Simulation summary

Formula; Symmetry; Case; Functional; Remark; Heat of formation [eV atom⁻¹]
Cd2PbI6; R3m, rhombohedral; -; LDA; -; -1.0
ZnMgSe2; Cm, monoclinic; -; PBE+D3; -; -0.9
TiCo2Be; Fm-3m; -; GGA-PBE; -; -0.4
Ta4Ge3; R3m, rhombohedral; -; r²SCAN; doubtful: it includes the strain energy of another functional's geometry; 0.1
ScGa3O6; R-3, rhombohedral; ordered R-3 structure with 29% unlike-atom pairs; r2SCAN+D3(BJ); -; -2.5
Cu2CdZnO4; Cm; -; GGA-PBE; -; -0.7
ZrTa2C3; C2/m; -; LDA; doubtful: it includes the strain energy of another functional's geometry; -0.8
MgCdSTe; R3m, rhombohedral; -; TPSS; -; -0.8